Calculated properties

With PBE+SOC, we obtain for TiMoN2 [P-3m1] (at 15 GPa) (remark: doubtful) a Fermi-surface average of vF of 3.562 10⁵ m/s.

With DFT (LDA), we obtain for VHfN2 [No. 187] (remark: doubtful) a Fermi-surface average of vF of 3.416 10⁵ m/s.

Calculations on hcp nickel ([1-100] axis strained uniaxially by -0.8%) with DFT-PBEsol (remark: doubtful) yield a Fermi-surface average of vF of 1.991 10⁵ m/s.

With AM05, we obtain for MnCdO2 [No. 166] ((0001) plane strained biaxially by +1.2%) a Fermi-surface average of vF of 2.450 10⁵ m/s and a maximum local spin moment of 4.131 μB.

Calculations on Sn2CGe [No. 160] ((0001) plane strained biaxially by +1.5%) with DFT (LDA) (remark: doubtful) yield a Fermi-surface average of vF of 4.307 10⁵ m/s.

With DFT-PBE, we obtain for ordered Al0.5Ga0.5Bi [No. 115] (remark: doubtful) a Fermi-surface average of vF of 6.178 10⁵ m/s.

Calculations on simple cubic elemental antimony with PBE+D3 yield a Fermi-surface average of vF of 15.66 10⁵ m/s.

Experiment gives Ag (Fm-3m) a shear modulus of 28 GPa (fcc), a Young's modulus of 76 GPa (fcc, 293 K), a C11 of 124 GPa (A1, single crystal, 298 K, adiabatic), a C12 of 93 GPa (cubic, single crystal, 298 K, adiabatic) and a C44 of 46 GPa (single crystal, 300 K). Calculations on Ag [Fm-3m] with optB88-vdW yield a Fermi-surface average of vF of 14.13 10⁵ m/s, a G_VRH of 26.22 GPa, a Young's modulus (Voigt–Reuss–Hill average) of 71.74 GPa, an elastic constant C11 of 109.0 GPa, an elastic constant C12 of 81.46 GPa and an elastic constant C44 of 40.29 GPa.